First-principles data

Formula  Case  Theory  Remark  E$_{th}$ (thermochemical, 0 K) [eV]
dissociative ionization of gaseous Ru(CO)$_3$(NH$_3$) by electron impact to give Ru(CO)$_3$ + NH$_3$⁺ + 2 e⁻  -  B2GP-PLYP-D3(BJ)//ωB97X-D3(BJ)  not checked against measurements  11.61
gas-phase dissociative ionization e⁻ + Cu(acac)(CNMe) → Cu(acac) + CNMe⁺ + 2 e⁻  CNMe: methyl isocyanide, acac: acetylacetonato  PBE0-D3(BJ)//ωB97X-D3(BJ)  not checked against measurements  13.05
the gas-phase dissociative electron attachment e⁻ + LaH → La + H⁻  -  r2SCAN-D4//ωB97X-D3(BJ)  not checked against measurements; includes a large, rough spin-orbit shift; an atom's spin-orbit lowering may be too small  1.95
electron-induced loss of a singly charged bromine cation from gas-phase SnCl$_2$Br leaving neutral SnCl$_2$ and 2 free electrons  -  ωB97M-V//ωB97X-D3(BJ)  not checked against measurements  12.98
gas-phase dissociative ionization e⁻ + AlEt2Cl → AlEt2 + Cl⁺ + 2 e⁻  -  CCSD(T)//ωB97X-D3(BJ)  not checked against measurements  18.17
the gas-phase dissociative electron attachment e⁻ + BCl2(NSi2H6) → BCl2 + NSi2H6⁻  -  PBE0-D3(BJ)//ωB97X-D3(BJ)  not checked against measurements  2.80
the gas-phase ion-pair formation e⁻ + Ru(C4H6)(CO) → Ru(CO)⁻ + 1,3-C4H6⁺ + e⁻  ligand: butadiene  B2GP-PLYP-D3(BJ)//ωB97X-D3(BJ)  not checked against measurements; spin-contaminated  10.57
gas-phase dissociative electron attachment e⁻ + Rh(NMe2)3 → Rh(NMe2)2⁻ + NMe2  -  ωB97M-V//ωB97X-D3(BJ)  not checked against measurements; a ground state's spin is unsure; spin-contaminated  1.21
the gas-phase ion-pair formation e⁻ + SiH3(NCO) → SiH3⁺ + NCO⁻ + e⁻  -  r2SCAN-D4//ωB97X-D3(BJ)  not checked against measurements  9.73
gas-phase dissociative electron attachment e⁻ + Ga(NMe2) → Ga + NMe2⁻  -  r2SCAN-D4//ωB97X-D3(BJ)  not checked against measurements  2.58
gas-phase dissociative electron attachment e⁻ + MoO2Cl2(OMe2) → MoOCl2(OMe2)⁻ (as loosely held pieces) + O  -  ωB97M-V//ωB97X-D3(BJ)  not checked against measurements  3.81
gas-phase negative ion formation via e⁻ + IrBr$_2$ → IrBr⁻ + Br  -  r2SCAN-D4//ωB97X-D3(BJ)  not checked against measurements; a ground state's spin is unsure  1.65
the gas-phase dissociative ionization e⁻ + dmp → (CH3)2NCH2CH2CH + H⁺ + 2 e⁻  parent molecule: 3-dimethylaminopropyl radical  PBE0-D3(BJ)//ωB97X-D3(BJ)  not checked against measurements; a ground state's spin is unsure  18.15
electron-induced loss of a singly charged bromine cation from gas-phase ZrCl$_2$Br$_2$ leaving neutral ZrCl$_2$Br and 2 free electrons  -  ωB97M-V//ωB97X-D3(BJ)  not checked against measurements  15.79
dissociation of an isolated GeBrI molecule into GeBr and I⁻ upon capture of a free electron  -  B2GP-PLYP-D3(BJ)//ωB97X-D3(BJ)  not checked against measurements  -0.14
gas-phase dissociative ionization e⁻ + BMe3(NH3) → BMe3 + NH3⁺ + 2 e⁻  -  PBE0-D3(BJ)//ωB97X-D3(BJ)  not checked against measurements  10.59
gas-phase ion-pair formation e⁻ + SiMeBr2 → SiBr2⁻ + CH3⁺ + e⁻  -  CCSD(T)//ωB97X-D3(BJ)  not checked against measurements  10.38
gas-phase dissociative ionization e⁻ + GeCl3(StBu) → GeCl3⁺ + StBu + 2 e⁻  -  r2SCAN-D4//ωB97X-D3(BJ)  not checked against measurements  11.52
the gas-phase dissociative electron attachment e⁻ + ZnF(NH2) → ZnF⁻ + NH2  -  r2SCAN-D4//ωB97X-D3(BJ)  not checked against measurements  1.47
reaction CHFClBr(g) + e⁻ → CHFCl⁺(g) + Br(g) + 2e⁻  -  r2SCAN-D4//ωB97X-D3(BJ)  -  11.16
the gas-phase dissociative ionization e⁻ + MoF5Cl → MoF5 + Cl⁺ + 2 e⁻  -  CCSD(T)//ωB97X-D3(BJ)  not checked against measurements; some of this molecule's thresholds have a large triples correction  14.93
dissociative ionization of gaseous ZnH(SH) by electron impact to give ZnH + SH⁺ + 2 e⁻  -  CCSD(T)//ωB97X-D3(BJ)  not checked against measurements  14.09
electron-induced loss of a singly charged chlorine cation from gas-phase ZrCl(OH)$_3$ leaving neutral Zr(OH)$_3$ and 2 free electrons  -  PBE0-D3(BJ)//ωB97X-D3(BJ)  not checked against measurements  18.07
dissociative electron ionisation of an isolated TiOI2 molecule into TiI2⁺, atomic oxygen and 2 outgoing electrons  -  PBE0-D3(BJ)//ωB97X-D3(BJ)  not checked against measurements  14.06
gas-phase dissociative ionization e⁻ + Mg(OMe)2 → Mg(OMe)⁺ + OCH3 + 2 e⁻  -  PBE0-D3(BJ)//ωB97X-D3(BJ)  not checked against measurements  11.24
the gas-phase ion-pair formation e⁻ + 2-C4F8 → CF3CFCCF3⁺ (rearranged) + F⁻ + e⁻  parent molecule: (E)-octafluoro-2-butene  ωB97M-V//ωB97X-D3(BJ)  not checked against measurements  9.87
the gas-phase dissociative ionization e⁻ + BCl2(NEt2) → BCl2⁺ + NEt2 + 2 e⁻  -  ωB97M-V//ωB97X-D3(BJ)  not checked against measurements  12.62
electron-impact ion-pair formation from gas-phase SiCl$_2$(OH)$_2$ giving SiCl(OH)$_2$⁺ and Cl⁻  -  B2GP-PLYP-D3(BJ)//ωB97X-D3(BJ)  not checked against measurements  8.45
gas-phase electron-impact dissociative ionization e + B$_2$(OH)$_4$ → HOBB(OH)$_2$⁺ + OH + 2e  parent molecule: tetrahydroxydiboron  ωB97M-V//ωB97X-D3(BJ)  not checked against measurements; a structure keeps a stray imaginary mode  12.35
gas-phase dissociative electron attachment e⁻ + MoCp2 → MoCp⁻ + Cp  -  PBE0-D3(BJ)//ωB97X-D3(BJ)  not checked against measurements  4.34
dissociative (e,2e) ionization of gas-phase Sn(O$_2$CH) to Sn⁺ and neutral O$_2$CH  -  CCSD(T)//ωB97X-D3(BJ)  not checked against measurements  11.34
dissociative (e,2e) ionization of gas-phase B(PH$_3$) to PH$_3$⁺ and neutral B  -  r2SCAN-D4//ωB97X-D3(BJ)  not checked against measurements; a ground state's spin is unsure  10.43